Calculated properties

An O atom (bonded to 1 In, 1 Ga and 1 Zn; 3.06 Å from the defect) at interstitial H (charge -1; as H on metal; nearest metals In at 1.9 Å, Ga at 2.0 Å, Ga at 2.1 Å, Ga at 2.8 Å and Zn at 3.4 Å) in amorphous In-Ga-Zn oxide (In:Ga:Zn = 4:2:3) was studied in DFT-r2SCAN (remark: such values missed their lab check; a learned potential made the glass; usually not the lowest form at this charge), where its NQCC C_Q for ¹⁷O equals 4.91 MHz and its asymmetry parameter η of the electric field gradient tensor equals 0.62.